With r2SCAN+rVV10, we obtain for MoSi2(110) (I4/mmm)/Sr2PdO3(001) (Immm) a shortest distance across the interface of 2.24 Å and an interfacial dipole of 1.88 eV.
Calculations on CoSn(10-10) (P6/mmm)/Cu(100) (Fm-3m), fit 3 with r2SCAN+rVV10 yield an ideal work of separation of 2.99 J m⁻², a shortest distance across the interface of 2.41 Å and a work function of the film minus that of the substrate of -0.199 eV.